Computed values

Crystal  Case  Method  Remark  Result
the aqueous cleavage of the Si-O bond of SiH2(GeH3)-OH (a cluster model of SiGe) by HF with H3O⁺  3 further explicit waters, etchant at 1 mol/L, its parts already together, associative path  LC-ωPBE-D3(BJ)/SMD//B3LYP-D4  this method missed its lab check  G(reactant complex) − G(separated reactants) at 25 °C 27.9 kJ mol⁻¹; free energy of TS1 with respect to the isolated reactants at 25 °C (Si–F formation with 3 H transfers) 45.5 kJ mol⁻¹; G(adduct intermediate) − G(separated reactants) at 25 °C 8.5 kJ mol⁻¹; free energy of the product complex with respect to the isolated reactants at 25 °C 2.4 kJ mol⁻¹
the aqueous cleavage of the Ge-O bond of Ge(OH)3-OSiH3 (a cluster model of SiGe's oxide) by F⁻  no further explicit waters, etchant at 1 mol/L, associative path  LC-ωPBE-D3(BJ)/SMD//B3LYP-D4  this method missed its lab check; with so few waters the separated reactants lie too high, so the etchant seems too reactive  G(reactant complex) − G(separated reactants) at 25 °C -32.9 kJ mol⁻¹; Gibbs free energy of the first transition state (Ge-F bond formation) relative to the separated reactants at 25 °C -22.5 kJ mol⁻¹; G(adduct intermediate) − G(separated reactants) at 25 °C -66.2 kJ mol⁻¹; G_rel(TS2) at 25 °C (Ge–O bond rupture, isolated reactants = 0) 5.6 kJ mol⁻¹; free energy of the product complex with respect to the isolated reactants at 25 °C -13.5 kJ mol⁻¹
Si-Si oxidation in Si(SiH3)2F-SiH3 (Si cluster model) by aqueous H2O2 + NH3  3 further explicit waters, etchant at 1 mol/L, its parts already together, multistep oxidation  ωB97M-V/C-PCM//B3LYP-D4  this method missed its lab check  G(reactant complex) − G(separated reactants) at 25 °C 27.5 kJ mol⁻¹; G(adduct intermediate) − G(separated reactants) at 25 °C 7.5 kJ mol⁻¹; Gibbs energy at 25 °C of the second activated complex (formation of Si–O, scission of Si–Si and O–O, transfer of hydrogen) taking the separated reactants as zero 37.9 kJ mol⁻¹; free energy of the product complex with respect to the isolated reactants at 25 °C -497.3 kJ mol⁻¹
wet-etch step in which aqueous NH2OH, reacting through its O, breaks the Si-O bond of Si(OSiH3)2F-OSiH3 (cluster model for SiO2)  3 further explicit waters, etchant at 1 mol/L, associative path  ωB97M-V/SMD//B3LYP-D4  this method missed its lab check  G(reactant complex) − G(separated reactants) at 25 °C 24.0 kJ mol⁻¹; Gibbs free energy of the first transition state (Si-O bond formation) relative to the separated reactants at 25 °C 41.2 kJ mol⁻¹; ΔG(INT1, adduct) at 25 °C relative to separated reactants 15.0 kJ mol⁻¹; free energy of intermediate 2 (an adduct) with respect to the isolated reactants at 25 °C 72.7 kJ mol⁻¹; free energy of the product complex with respect to the isolated reactants at 25 °C 23.4 kJ mol⁻¹
the aqueous cleavage of the Si-N bond of Si(NH2)2(OH)-N(SiH3)2 (a cluster model of silicon nitride) by F⁻ with NH4⁺  3 further explicit waters, etchant at 1 mol/L, its parts already together, associative path  ωB97M-V/C-PCM//B3LYP-D4  this method missed its lab check  G(reactant complex) − G(separated reactants) at 25 °C 13.8 kJ mol⁻¹; Gibbs free energy of the first transition state (Si-F bond formation) relative to the separated reactants at 25 °C 51.3 kJ mol⁻¹; ΔG(INT1, adduct) at 25 °C relative to separated reactants -2.9 kJ mol⁻¹; ΔG(separated reactants → TS2) at 25 °C (H transfer) 45.9 kJ mol⁻¹; free energy of intermediate 2 (an adduct) with respect to the isolated reactants at 25 °C 30.0 kJ mol⁻¹; TS3 free energy relative to the reactants at infinite separation (Si-O bond-forming step with H transfer, T = 25 °C) 57.0 kJ mol⁻¹
rupture of the Si–N linkage of SiF3–NHSiH3 (a molecular model of silicon nitride) on reaction with the F⁻ ion in water  2 further explicit waters, etchant at 1 mol/L, associative path  DLPNO-CCSD(T)/CBS//B3LYP-D4 plus ωB97M-V/SMD solvation  this method missed its lab check  G(reactant complex) − G(separated reactants) at 25 °C 15.0 kJ mol⁻¹; Gibbs free energy of the first transition state (Si-F bond formation) relative to the separated reactants at 25 °C 16.8 kJ mol⁻¹; ΔG(INT1, adduct) at 25 °C relative to separated reactants -48.5 kJ mol⁻¹; free energy of intermediate 2 (an adduct) with respect to the isolated reactants at 25 °C -4.0 kJ mol⁻¹; Gibbs free energy change at 25 °C from the separated reactants to the third transition state (2 H transfers) 13.1 kJ mol⁻¹; Gibbs free energy of the third intermediate (adduct) relative to the separated reactants at 25 °C -60.7 kJ mol⁻¹
the aqueous cleavage of the Mo-N bond of MoO2(OH)-NHMoO2OH (a cluster model of the oxidised surface of a nitride of Mo) by H3PO4  3 further explicit waters, etchant at 1 mol/L, a path on which the metal first binds the new group  ωB97M-V/C-PCM//B3LYP-D4  this method missed its lab check; includes the metal's uptake of water; the metal may hold too few waters; forms with a further bridge, which can be much lower, were left out  G(reactant complex) − G(separated reactants) at 25 °C -27.5 kJ mol⁻¹; Gibbs free energy of the first transition state (Mo-O bond formation) relative to the separated reactants at 25 °C -5.2 kJ mol⁻¹; relative Gibbs energy of intermediate 1 (bond intact, new group other than H2O on the metal center, 25 °C, separated reactants = 0) -22.9 kJ mol⁻¹; free energy of intermediate 2, with the bond unbroken and a new non-aqua ligand on the metal centre, relative to the isolated reactants at 25 °C -69.4 kJ mol⁻¹; free energy of the product complex with respect to the isolated reactants at 25 °C -88.3 kJ mol⁻¹
the aqueous cleavage of the Si-O bond of Si(OSiH3)F2-OSiH3 (a cluster model of SiO2) by water  4 further explicit waters, in pure water, associative path  PBE0-D3(BJ)/SMD//B3LYP-D4  this method missed its lab check  G(reactant complex) − G(separated reactants) at 25 °C 30.1 kJ mol⁻¹; Gibbs free energy of the first transition state (Si-O bond formation) relative to the separated reactants at 25 °C 50.3 kJ mol⁻¹; ΔG(INT1, adduct) at 25 °C relative to separated reactants 32.2 kJ mol⁻¹; ΔG(separated reactants → TS2) at 25 °C (H transfer) 34.5 kJ mol⁻¹; free energy of intermediate 2 (an adduct) with respect to the isolated reactants at 25 °C 28.8 kJ mol⁻¹; Gibbs free energy change at 25 °C from the separated reactants to the third transition state (2 H transfers) 44.5 kJ mol⁻¹
the aqueous cleavage of the Si-H bond of SiH(CH3)2-H (a cluster model of hydrogen-rich SiC or SiCO) by OH⁻  3 further explicit waters, etchant at 1 mol/L, associative path  ωB97M-V/SMD//B3LYP-D4  this method missed its lab check  G(reactant complex) − G(separated reactants) at 25 °C 28.0 kJ mol⁻¹; Gibbs free energy of the first transition state (Si-O bond formation) relative to the separated reactants at 25 °C 70.7 kJ mol⁻¹; ΔG(INT1, adduct) at 25 °C relative to separated reactants 65.7 kJ mol⁻¹; G_rel(TS2) at 25 °C (Si–H bond rupture, isolated reactants = 0) 75.6 kJ mol⁻¹; second-intermediate free energy referenced to the free reactants (bond broken, entering group bonded to the centre, 25 °C) 37.2 kJ mol⁻¹; free energy of the product complex with respect to the isolated reactants at 25 °C -68.2 kJ mol⁻¹
the aqueous cleavage of the Ge-Ge bond of GeH(OH)2-GeH3 (a cluster model of germanium) by water (helped by NH3)  3 further explicit waters, etchant at 1 mol/L, associative path  LC-ωPBE-D3(BJ)/SMD//B3LYP-D4  this method missed its lab check  G(reactant complex) − G(separated reactants) at 25 °C 20.7 kJ mol⁻¹; ΔG(INT1, adduct) at 25 °C relative to separated reactants 56.1 kJ mol⁻¹; Gibbs free energy of TS2 (Ge–Ge bond cleavage) relative to the separated reactants at 25 °C 114.1 kJ mol⁻¹; second-intermediate free energy referenced to the free reactants (bond broken, entering group bonded to the centre, 25 °C) 104.4 kJ mol⁻¹; free energy of the H-transfer transition state TS3 relative to the isolated reactants at 25 °C 113.1 kJ mol⁻¹; free energy of the product complex with respect to the isolated reactants at 25 °C 11.7 kJ mol⁻¹
aqueous F⁻/NH4⁺ cleavage of the Ge–Ge bond in Ge(GeH3)3–GeH3, a cluster model for germanium  3 further explicit waters, etchant at 1 mol/L, its parts already together, direct path with no adduct  ωB97M-V/SMD//B3LYP-D4  this method missed its lab check  G(reactant complex) − G(separated reactants) at 25 °C 27.0 kJ mol⁻¹; G_rel of the intermediate after bond scission and attachment of a new group to the center (25 °C, reference: separated reactants) 142.3 kJ mol⁻¹; ΔG(separated reactants → TS2) at 25 °C (H transfer) 168.5 kJ mol⁻¹; free energy of the product complex with respect to the isolated reactants at 25 °C 67.3 kJ mol⁻¹
the aqueous cleavage of the Si-O bond of Si(OH)2F-OSi(OH)3 (a cluster model of SiO2) by HF2⁻  no further explicit waters, etchant at 1 mol/L, associative path  LC-ωPBE-D3(BJ)/SMD//B3LYP-D4  this method missed its lab check; with so few waters the separated reactants lie too high, so the etchant seems too reactive  G(reactant complex) − G(separated reactants) at 25 °C -8.7 kJ mol⁻¹; Gibbs free energy of the first transition state (Si-F bond formation) relative to the separated reactants at 25 °C 12.8 kJ mol⁻¹; G(adduct intermediate) − G(separated reactants) at 25 °C -5.7 kJ mol⁻¹; G(TS2) − G(separated reactants) for Si–O bond breaking with H transfer at 25 °C 31.3 kJ mol⁻¹; free energy of the product complex with respect to the isolated reactants at 25 °C -23.1 kJ mol⁻¹